Formula & Symmetry & System & Theory & Remark & Static dielectric constant ε0 \\
\hline
MgZn2AsClI2 & Pm, No. 6 & - & r²SCAN & - & 8.2 \\
Cu2SiO3 & Cmc21, No. 36 & - & r²SCAN & doubtful & 6.0 \\
BeZn3Te4 & Pm, No. 6 & - & GGA-PBEsol & - & 10.4 \\
Cd3ZnS3Te & R3m, No. 160 & - & GGA-PBEsol & doubtful & 10.8 \\
MgZnSSe & R3m, No. 160 & at 1 gigapascals & GGA-PBEsol & - & 8.3 \\
Cd4SnGeO8 & C2/m, No. 12 & - & r2SCAN+D3(BJ) & doubtful & 12.2 \\
TlMgYCl6 & P312 & - & GGA-PBEsol & - & 9.0 \\
LaSc3O6 & R3 & - & GGA-PBEsol & - & 23.7 \\
Al2Se5 & I4/m, No. 87 & +1% (001) biaxial strain & r2SCAN+D3(BJ)-ATM & - & 22.2 \\
Ga2BP3 & Cmc21 & - & r²SCAN & - & 11.0 \\
CsKNa2Te2 & P4mm, No. 99 & - & GGA-PBEsol & - & 9.7 \\
LiCd2AlO4 & I-42m, No. 121 & - & GGA-PBEsol & - & 9.2 \\